Within DD-PBE0 on HSE06 geometries, a pair made of a carbon-on-silicon antisite defect and a titanium dopant on a silicon site in 4H-silicon carbide (4H, q = -1, S = 1/2, Si(k)–Si(k) sites, approx. C1 symmetry) is found to have a sum of C atomic spin populations of 0.14 electrons, a sum of Si atomic spin populations of 0.15 electrons and a sum of Ti atomic spin populations of 0.71 electrons.

Within DD-PBE0 on HSE06 geometries, a pair made of a substitutional magnesium impurity and a substitutional tin impurity in C (carbon) [Fd-3m, cubic] (charge q = +2, electron spin 1, symmetry ≈ C_3v) (remark: probably depends on the cell's size) is found to have a sum of C atomic spin populations of 1.95 electrons, a sum of Mg atomic spin populations of 0.03 electrons and a sum of Sn atomic spin populations of 0.02 electrons.